When the Bi_Ge–S_Ge pair in diamond-cubic Ge [Fd3̄m] (at the measured lattice, charge 0, spin 1/2, about Cs symmetry) is calculated with PBEsol on HSE06 geometries (remark: this charge is never the stable one; sensitive to the k-mesh), the net spin on all the Bi atoms is 0.02 electrons, the net spin on all the Ge atoms is 0.86 electrons and the net spin on all the S atoms is 0.12 electrons.